DFT results

optPBE-vdW gives a phosphorus substitutional on sulfur (site 1 of 3) in Ge$_2$Sb$_4$S$_3$Te$_5$ (Cm) (sublattice concentration 1/9) (remark: doubtful: it includes the strain energy of another functional's geometry) an energy of substitution of 1.00 eV.
HSE06 gives a boron substitutional on nitrogen in WC-type tantalum(III) nitride (sublattice concentration 1/18) (remark: doubtful: it includes the strain energy of another functional's geometry) an energy of substitution of 3.40 eV.
r2SCAN+SOC gives a lithium substitutional on magnesium in Mg$_3$RhPd$_2$Ga$_3$ (P-62m) (sublattice concentration 1/9) (remark: doubtful: it includes the strain energy of another functional's geometry) an energy of substitution of 0.19 eV.
GGA-PBEsol gives an antimony substitutional on palladium in Cu3Au-type PdCu$_3$ (sublattice concentration 1/8) an energy of substitution of 0.39 eV.
r²SCAN gives Cu substituting for Ga in zinc-blende GaP (F-43m) (1 in 27) (remark: doubtful) an energy of substitution of 2.07 eV.
rSCAN predicts that a germanium substitutional on arsenic (next to 4 Ga) in Ga$_4$BAs$_5$ (I-4) (sublattice concentration 1/15) (remark: doubtful: it includes the strain energy of another functional's geometry) has an energy of substitution of 1.52 eV.
HSE06 predicts that a lutetium substitutional on strontium (3-fold site) in Sr$_2$ZnAsBi (P-1) (sublattice concentration 1/12) has an energy of substitution of 0.81 eV.
OFR2 predicts that a platinum substitutional on hafnium in Hf$_2$Si (dihafnium silicide) (I4/mcm) (sublattice concentration 1/16) (remark: doubtful: it includes the strain energy of another functional's geometry) has an energy of substitution of 0.75 eV.
HSE06 gives a cadmium substitutional on zinc in CuZnAs (F-43m) (sublattice concentration 1/8) an energy of substitution of 0.29 eV.
r²SCAN predicts that Hf substituting for V in Na3VF6 (P21/c) (1 in 4) has an energy of substitution of -2.41 eV.
r²SCAN predicts that a gold substitutional on indium in D019 Ti$_3$In (sublattice concentration 1/6) has an energy of substitution of 0.14 eV.
r²SCAN gives an antimony substitutional on selenium (site 1 of 6) in a sheet of WMo$_4$S$_4$Se$_6$ (sublattice concentration 1/12) an energy of substitution of 2.14 eV.